Calculated properties

Q: What does PBEsol give for a (100)-oriented film of Hf1 Si1 W1 (~10 Å thick, outermost Hf replaced by Ti)?
A: The work function is 3.28 eV.

Q: What does r2SCAN+SOC give for the α-uranium disilicide(100) surface (film 3.8 angstroms in thickness)?
A: The work function is 3.37 eV.
Experiment gives USi2 (phase not stated) a work function of 3 eV (thermionic emission).